With HSE06, we obtain for Sr on Hf's site next to Ta on Hf's site in monoclinic HfO2 [P21/c] (charge -2, spin 1/2, about C1 symmetry, nucleus: Hf with 7 O at 2.05 to 2.23 Å, 3.4 Å from the atom with the most spin) (remark: hardly checked against measurements for such a metal; the isotropic part lacks core polarization) a ¹⁷⁷Hf principal hyperfine coupling constant (smallest in magnitude) of 18.3 MHz, a principal component of A(¹⁷⁷Hf) with the second-largest magnitude of 19.0 MHz and a hafnium-177 hyperfine interaction tensor eigenvalue farthest from zero of 19.5 MHz.